Simulation summary

## cubic Al4AsSb3 (space group P-43m, no. 215), P dopant on an Al site, chemically ordered alloy
r2SCAN+rVV10 with HSE06 band edges results
zero-phonon energy for electron capture at a centre of charge +1: 0.73 eV
lattice reorganization energy λ (e⁻ capture, initial q = +1): 0.17 eV
avg. phonon energy (e⁻ capture at q = +1): 23 meV
lower-bound Huang-Rhys factor for capture of an electron by the defect with charge +1: 7.1
classical electron capture barrier for charge state +1: 0.48 eV
PL FWHM (300 K, electron capture, initial charge +1): 0.22 eV

## (0001) surface of α-quartz SiO2 bearing 9.7 geminal silanols per nm², with 4.2 HCl per nm² added, recoil ejection of HCl from the surface, 0 K, 1.44 nm² cell, kick of HCl as one unit along the outward surface normal, not covalently bound, H 0.93 Å beneath the topmost atom
r2SCAN molecular dynamics results
remark: not checked against measurements
estimated outward translational kinetic energy of emitted HCl far from the surface, given a recoil of 0.4597 eV: 0.10 eV
estimated outward translational kinetic energy of emitted HCl far from the surface, given a recoil of 0.7662 eV: 0.45 eV

## H/4H-SiC(0001) (1 ML, Si on-top sites), band of the Si-H stretch of SiH bonded to three C (5 modes per cell) at the reacting site before the step Si-H* + Hf(NMe2)4 → Si-Hf(NMe2)3* + HNMe2, cell area 1.0 nm²
DFT (PBEsol) results
remark: not checked against measurements
IR intensity per cell with the field normal to the surface: 62 km/mol

## one niobium atom incorporated on the titanium sublattice of Al3Ti at 1.3 Å below the aluminum-terminated (110) face
BEEF-vdW on rescaled rev-vdW-DF2 geometries results
remark: the same calculation in rev-vdW-DF2 missed its lab check on pure metals
formation energy of substitutional Nb on the Ti site (referenced to the elemental solids): -0.13 eV
segregation energy relative to the equivalent site 4.0 Å below the surface (negative if this site is favored): -0.02 eV

## alpha-quartz GeO2 (space group P3121, no. 152), B dopant on a Ge site, charge -1, C2 symmetry, local vibrational mode: the highest of 4, in a phonon gap
r2SCAN meta-GGA results
remark: its lab check passed, but had no case like this
ω_harm: 799 cm^-1
harmonic LVM frequency for ¹⁰B instead of ¹¹B at the defect B site: 815 cm^-1

## wurtzite ZnO (space group P63mc), Pt on Zn's site, net spin 0 μB at charge 0 and 1 μB at charge -1, in a metastable form at charge 0
HSE06 hybrid DFT results
mass-weighted displacement ΔQ between charge states 0 and -1: 3.37 amu^½ Å
ΔR_max between charge states 0 and -1: 0.23 Å

## a free-standing (112) film of 8 cation layers cut from tetragonal (P42/nmc) HfO2, indexed on a 3.6 × 3.6 × 5.2 Å cell, with 1 × (O added as a peroxide) on each face per 36 Å² cell
HSE06 on r2SCAN+rVV10 geometries results
remark: not checked against measurements; the k-mesh can miss a band edge
IP (average of both sides): 7.67 eV
E_vac − E_CBM averaged over both faces: 2.18 eV
computed VBM–CBM gap (counting any surface states): 5.49 eV

## Mg-doped BAs (F-43m, 3.12% of B sites substituted, 1.1×10²¹ cm⁻³), neutral dopants in a periodic supercell, undoped r2SCAN lattice parameters, without SOC
LAK on r2SCAN geometries results
remark: the same calculation in HSE06 missed its lab check
computed Δ(EC − EV) on doping for the host-like band edges: -0.203 eV

## zircon-type HfO4Si, Bi dopant on a Hf site, charge -1, atom: Hf with 8 O at 2.09 to 2.36 Å, 3.6 Å from the defect
HSE06 ΔSCF on r2SCAN geometries results
remark: such values missed their lab check, which had only other elements; the frozen core may make Hf's shifts 10 to 20% too large
change in hafnium 4f binding energy from its perfect-crystal value: -0.36 eV

## one additional Co atom in an amorphous SiO2 network carrying one OH group per six Si atoms, charge -1, Fermi level at the gap centre, ⟨lowest-energy site⟩ averaged over the simulation cells
r2SCAN meta-GGA results
remark: not checked against measurements; the glass is a bond-switching model
insertion energy relative to bulk Co: 3.63 eV
insertion energy relative to an isolated Co atom: -1.00 eV

## abstraction reaction Al(C2H5)3 + H → Al(C2H4)(C2H5)2 + H2 in the gas phase
PW6B95-D3(BJ)//ωB97X-D3(BJ) results
remark: the same calculation in ωB97M-V missed its lab check on activation energies
ΔH‡(298 K) relative to separated reactants on the doublet surface: -14.1 kJ mol⁻¹

## a-In–Ga–Zn–O with cation ratio In:Ga:Zn = 1:3:2, Ga atom (with a share of the trapped electrons; neighbours O at 1.92, 1.93 and 1.94 Å; nearest metal Zn at 2.56 Å; 1.55 Å from the defect) at an O vacancy (charge 0; the missing O was bonded to 2 Ga and 2 Zn; nearest metals Zn at 1.5 Å, Ga at 1.5 Å, Zn at 2.3 Å, Ga at 2.3 Å and Ga at 3.5 Å)
LAK ΔSCF on r2SCAN geometries results
remark: not checked against measurements; a learned potential made the glass
core-electron binding energy shift ΔCEBE of Ga 2p from the Ga mean in the defect-free film: -0.58 eV

## α-Al2O3, Mg dopant on an Al site neighboring a Zr dopant on an Al site, charge 0, atom: Zr with 6 O at 1.95 to 2.18 Å, part of the defect
PBEsol ΔSCF on r2SCAN geometries results
remark: such values missed their lab check, which had only other elements
Zr 3d core-level shift with respect to Zr_Al in the +1 charge state: -0.51 eV

## cubic diamond (C), substitutional Be dopant, charge -1, spin 1/2, about C3v symmetry, nucleus: C with 4 C at 1.50 to 1.55 Å, 1.5 Å from the atom with the most spin, mean of 3 alike
r2SCAN on HSE06 geometries results
net unpaired spin inside the atomic Voronoi polyhedron: 0.005 electrons

## Ta (space group Im-3m), randomly placed Mo atoms on Ta sites, 12.0 per 100 lattice sites
LDA on PBEsol geometries results
g(EF), electronic density of states per atom at the Fermi level: 1.1 states/(eV atom)

## La-P co-doped m-HfO2 (P21/c), 3.12 cat% La and 3.12 cat% P, fully relaxed Hf30LaPO64 supercell, one special quasi-random structure
DFT-LDA results
remark: not checked against measurements
one third of the trace of the optical dielectric tensor: 4.87